{"formula": "Ti at the Σ9 (114)[1-10] symmetric tilt grain boundary in bcc W", "case": "substituting for W, 2.35 solute atoms per nm²", "xc": "r2SCAN", "shortest Ti-W distance [Å]": 2.71, "Bader charge of the Ti solute [e]": 1.39, "expansion normal to the boundary, relative to the clean one [Å]": 0.01}